Calculated properties

TiHfN<sub>2</sub>O (I4mm), -1.6% biaxial strain parallel to (110) by r²SCAN → lattice constant a 3.869 Å, lattice constant c 10.23 Å, density 5.863 g/cm³, mean distance to the nearest neighbour 1.909 Å, shortest distance from O to its first shell of neighbours 1.768 Å, longest distance from O to its first shell of neighbours 1.945 Å
ordered Sc<sub>0.25</sub>In<sub>0.25</sub>Al<sub>0.5</sub>N (R-3m), under 5 GPa pressure by GGA-PBEsol (remark: doubtful: the k-mesh, or the interpolation on it, may be too coarse) → mean lattice thermal conductivity at 300 K 14.28 W/(m K), lattice thermal conductivity along the c axis at 300 K 8.646 W/(m K), mean lattice thermal conductivity at 300 K with a single isotope of each element 14.29 W/(m K)
BeSiSb<sub>2</sub> (I-42d) by GGA-PBEsol → hole mass (harmonic mean over directions) 0.171 m_e, shear modulus (Hill average) 41.06 GPa, Young's modulus (Hill average) 101.0 GPa, elastic constant C11 102.3 GPa, elastic constant C12 43.00 GPa
KAgC2 (P42/mmc) by GGA-PBEsol → lowest optical phonon at the zone centre (negative if imaginary) 22.45 cm⁻¹